| formula | case | functional | remark | result |
|---|---|---|---|---|
| surface reaction CH3CH(CH3)OH_ads → CH3C(CH3)OH_ads + H_ads on Ru(0001) with 9.8 × 10¹⁴ cm⁻² of preadsorbed CO | 1.02 nm² cell | optB88-vdW//rev-vdW-DF2 | the same calculation in rev-vdW-DF2 missed its lab check on clean surfaces' barriers; the barrier may be too high, as the path starts above the reactants' lowest state; the barrier may be too low, as DFT didn't follow the whole path | reaction barrier measured from the adsorbed reactant 1.19 eV |
| reaction SiH3CH3* → CH3* + SiH3* on Si-terminated CoSi2(111) precovered with 2.7 Me-amd per nm² | 1.49 nm² cell, Me-amd: N,N'-dimethylacetamidinate | rev-vdW-DF2 | this method missed its lab check on clean surfaces' barriers; the layer rearranges into a lower form than its reference; the layer has a lower arrangement that the search missed; counts from the reactant's rearranged layer; the top may be too high, as its layer is in a higher form than the reactant's; the barrier may be too low, as DFT didn't follow the whole path | reaction barrier measured from the adsorbed reactant 2.10 eV |
| reaction Hf(N(CH3)2)(NH3)(Cp)* → Hf(N(CH3)2)(Cp)* + NH3* on Hf/N-terminated HfN(100) | - | optB88-vdW//rev-vdW-DF2 | the same calculation in rev-vdW-DF2 missed its lab check | reaction barrier measured from the adsorbed reactant 0.20 eV |
| reaction Cu(P(CH3)3)(Cp)* → Cu(cyclo[CCHCHCHCH])(P(CH3)3)* + H* on Al-terminated θ-CuAl2(001) precovered with 16.4 H per nm² | 1.83 nm² cell | RPBE//rev-vdW-DF2 | the surface itself rearranges; the layer rearranges into a higher form than its reference, and a lower one may exist; may include a further rebuilding of the surface; the reactant is unbound in this method, so this means little | reaction barrier measured from the adsorbed reactant 1.54 eV |
| the reaction BH* → B* + H* on Pt(111) | - | r²SCAN+rVV10//rev-vdW-DF2 | the same calculation in rev-vdW-DF2 missed its lab check | reaction barrier measured from the adsorbed reactant 0.39 eV |
| reaction MoCp2Cl2* → Mo(cyclo[CCHCHCHCH])CpCl2* + H* on Mo(110) precovered with 5.7 CH3 per nm² | 1.75 nm² cell | RPBE//rev-vdW-DF2 | an adsorbed state may be short-lived; the reactant is unbound in this method, so this means little | reaction barrier measured from the adsorbed reactant 0.28 eV |
| SiCl4* ⟶ SiCl3* + Cl* on a 7.6 nm⁻² Si-precovered, Si-terminated IrSi(011) surface (b < a < c) | 1.57 nm² cell | r²SCAN+rVV10//rev-vdW-DF2 | the same calculation in rev-vdW-DF2 missed its lab check on clean surfaces' barriers; the saddle is mainly another motion than the bond's breaking | reaction barrier measured from the adsorbed reactant 0.44 eV; transition-state energy relative to the gas-phase reactant -0.01 eV |
| reaction (EtCp)* → cyclo[C(CHCH3)CHCHCHCH]* + H* on Ni/Si-terminated NiSi(010) (axes b < a < c) | - | r²SCAN+rVV10//rev-vdW-DF2 | the same calculation in rev-vdW-DF2 missed its lab check | reaction barrier measured from the adsorbed reactant 0.74 eV |
| AlH2(N(CH3)3)(a) → AlH(N(CH3)3)(a) + H(a) on NiAl (100) with Al termination | - | optB88-vdW//rev-vdW-DF2 | the same calculation in rev-vdW-DF2 missed its lab check | reaction barrier measured from the adsorbed reactant 0.32 eV |
| dissociation of adsorbed Al(C2H5)3Cl into adsorbed Al(C2H5)2Cl and C2H5 on Al/Cu-terminated η2-CuAl(001) (axis setting b < c < a) | - | r²SCAN+rVV10//rev-vdW-DF2 | the same calculation in rev-vdW-DF2 missed its lab check | reaction barrier measured from the adsorbed reactant 0.50 eV |
| the reaction cyclo[CCCH2CH2CCHCH2CH2]* → cyclo[CCCH2CH2CCCH2CH2]* + H* on Ir(100) | - | rev-vdW-DF2 | this method missed its lab check | reaction barrier measured from the adsorbed reactant 0.11 eV |
| elementary step SiH2Cl2* → SiH2Cl* + Cl* on the Si termination of NbSi2(10-12) at 16.3 nm⁻² F precoverage | 1.53 nm² cell | RPBE//rev-vdW-DF2 | the surface itself rearranges; the layer rearranges into a lower form than its reference; it may split as it lands; the layer has a lower arrangement that the search missed; the barrier may be far too high, as the path may not begin at the reactant's lowest pose; counts from the reactant's rearranged layer; the top may be too high, as its layer is in a higher form than the reactant's; may include a further rebuilding of the surface; the reactant is unbound in this method, so this means little | reaction barrier measured from the adsorbed reactant 6.07 eV |
| surface reaction MoO(OH)Cl2* → MoOCl2* + OH* on tetragonal MoSi2(110) (Mo/Si termination) | - | RPBE//rev-vdW-DF2 | - | reaction barrier measured from the adsorbed reactant 0.88 eV |
| loss of N(CH3)3 from surface-bound AlH3(N(CH3)3), giving AlH3* + N(CH3)3*, on Al/Ru-terminated RuAl(110) | - | rev-vdW-DF2 | this method missed its lab check; it probably has a faster way to split | reaction barrier measured from the adsorbed reactant 0.72 eV; transition-state energy relative to the gas-phase reactant -2.99 eV |
| H2O2* dissociating to OOH* + H* on Rh(111) at 2.5 Me-amd/nm² | 1.57 nm² cell, Me-amd: N,N'-dimethylacetamidinate | rev-vdW-DF2 | this method missed its lab check on clean surfaces' barriers; a reactant or product has no intact minimum | reaction barrier measured from the adsorbed reactant 0.49 eV |
| the reaction Al(CH3)3I* → Al(CH3)3* + I* on Al-terminated D023-ZrAl3(110) | - | optB88-vdW//rev-vdW-DF2 | the same calculation in rev-vdW-DF2 missed its lab check; an adsorbate has partly split; only an estimate, as no saddle converged | reaction barrier measured from the adsorbed reactant 0.13 eV |
| reaction AlH3(N(CH3)3)* → AlH3* + N(CH3)3* on Al-terminated Al3Ta(110) precovered with 15.1 F per nm² | 1.4 nm² cell | optB88-vdW//rev-vdW-DF2 | the same calculation in rev-vdW-DF2 missed its lab check on clean surfaces' barriers; the surface itself rearranges; the layer rearranges into a lower form than its reference; an adsorbed state may be short-lived; the layer has a lower arrangement that the search missed; counts from the reactant's rearranged layer; the top may be too high, as its layer is in a higher form than the reactant's; the search may have missed a lower arrangement of the layer; may include a further rebuilding of the surface; only an estimate, as no saddle converged | reaction barrier measured from the adsorbed reactant 0.68 eV |
| cleavage of chlorine from surface-bound SiClI, with SiI and Cl both staying adsorbed, on Mo5Si3(110) terminated by silicon | - | optB88-vdW//rev-vdW-DF2 | the same calculation in rev-vdW-DF2 missed its lab check | reaction barrier measured from the adsorbed reactant 0.77 eV |
| the reaction Ti(cyclo[CCHCHCHCH])(CH3)2(Cp)* → Ti(CH3)2(Cp)* + cyclo[CCHCHCHCH]* on Si-terminated TiSi(210) (axes b < c < a) | - | RPBE//rev-vdW-DF2 | an adsorbate's ring lies on the surface, and has nearly left its metal | reaction barrier measured from the adsorbed reactant 1.11 eV |
| elementary step SiHI2* → SiI2* + H* on the Si termination of Mo3Si(110) at 14.8 nm⁻² F precoverage | 1.35 nm² cell | optB88-vdW//rev-vdW-DF2 | the same calculation in rev-vdW-DF2 missed its lab check on clean surfaces' barriers; the surface itself rearranges; the layer rearranges into a higher form than its reference, and a lower one may exist; the layer has a lower arrangement that the search missed; may include a further rebuilding of the surface | reaction barrier measured from the adsorbed reactant 0.53 eV |
| the reaction Ni(tmeda)Cl2* → Ni(CH3N(CH2)CH2CH2N(CH3)CH3)Cl2* + H* on Al-terminated Ni2Al3(10-11) | tmeda: tetramethylethylenediamine | rev-vdW-DF2 | this method missed its lab check; it probably has a faster way to split | reaction barrier measured from the adsorbed reactant 1.35 eV; transition-state energy relative to the gas-phase reactant -3.56 eV |
| reaction TaH2Cp2* → TaHCp2* + H* on N-terminated ε-TaN(10-11) | - | r²SCAN+rVV10//rev-vdW-DF2 | the same calculation in rev-vdW-DF2 missed its lab check; an adsorbate's ring lies on the surface, and has nearly left its metal | reaction barrier measured from the adsorbed reactant 0.28 eV |